tetragonal Mn2CdSi (space group P4/mmm)
functional: PET-OMat-S (machine-learned potential)
stiffness matrix element C44: 65.43 GPa
Poisson's ratio νH in the Hill approximation: 0.386
longitudinal sound speed in the polycrystalline material: 4.532 km s⁻¹
transverse elastic wave velocity in the polycrystal: 1.951 km s⁻¹
Debye temperature ΘD from the average sound velocity: 272.1 K

K3Li3PAs (space group R3m), Sn substituting for As, 1 in 4
functional: hybrid DFT (HSE06)
remark: doubtful
calculated maximum bandgap in the neighbourhood of the Fermi energy: 0.603 eV

InGa2AlSb3As (space group Cm)
functional: DFT (PBE)
V/N: 30 Å³/atom

rhombohedral InGaS2 (space group R3m), nanosheet, N = 3 layers
functional: PBE+D3(BJ)
remark: doubtful
electron affinity χ: 5.1 eV

tetragonal HfTi2Fe (space group P4/mmm)
functional: PET-OMat-S (machine-learned potential)
GH: 46.17 GPa
Young's modulus E in the Hill approximation: 123.0 GPa
stiffness matrix element C11: 221.6 GPa
stiffness matrix element C12: 65.74 GPa
stiffness matrix element C13: 86.51 GPa
stiffness matrix element C33: 180.8 GPa

tetragonal ScSi2TaO8 (space group I-4m2), point defect V(O)^0 (site 2 of 2), 36-atom supercell, elemental reference states
functional: MACE-MPA-0 (machine-learned potential)
E_form: 5.1 eV

monoclinic HfTiSn2S8 (space group C2/m)
functional: DFT (PBE)
mean interatomic distance between titanium and its 6 nearest neighbouring atoms: 2.471 angstrom
mean interatomic distance between hafnium and its 6 nearest neighbouring atoms: 2.566 angstrom

MnAlO3 (space group P-1), N substituting for O (site 2 of 3), 1 in 18
functional: DFT (r2SCAN)
substitutional energy: 4.1 eV